1. MgAs2O6 (space group P-31m): DFT-PBEsol static relative permittivity 10.3
2. MgSiO₃ (magnesium metasilicate) (space group Pbca): DFT-PBEsol static relative permittivity 7.4 [experiment: static permittivity = 8 (enstatite, typical rounded value, at MHz to GHz)]
3. Ag₃VS₃Te (space group R3m): DFT-PBEsol (remark: doubtful) static relative permittivity 7.7
4. AuVF₆ (space group R3̄): DFT-PBEsol (remark: doubtful) static relative permittivity 16.4
5. KAg₂PS₄ (space group I4̄2m): DFT-PBEsol static relative permittivity 10.4
6. Li₃GaN₂ (lithium gallium nitride) (space group Ia3̄): DFT-r2SCAN static relative permittivity 10.7
7. NaC9H7O7 (space group P-1), -0.5% uniaxial strain along [001]: DFT-r2SCAN static relative permittivity 4.3
8. double perovskite Ba₂MgUO₆, +2% (111) biaxial strain: DFT-PBEsol static relative permittivity 25.6
9. MgNbRuAl (space group F4̄3m): N12 (remark: doubtful) static relative permittivity 61.7
10. Li₃PO₄ (lithium orthophosphate) (space group I4̄2m): DFT-PBEsol static relative permittivity 5.5
11. SnB₂O₃F₂ (space group P31m): DFT-PBEsol static relative permittivity 12.1
12. hexagonal trilithium antimonide (space group P6₃/mmc), +2.4% (0001) biaxial strain: DFT-PBEsol static relative permittivity 13.1
13. normal spinel dimagnesium titanate: DFT-PBEsol static relative permittivity 9.8 [experiment: static permittivity = 16 (ceramic)]
14. CsAsCl₆ (space group F4̄3m): DFT-PBEsol (remark: doubtful) static relative permittivity 4.3
15. ScF3 (space group Pm-3m), -1% uniaxial strain along [110]: DFT-PBEsol static relative permittivity 8.1
16. Mg₂GaVO₆ (space group R3): DFT-PBEsol static relative permittivity 19.9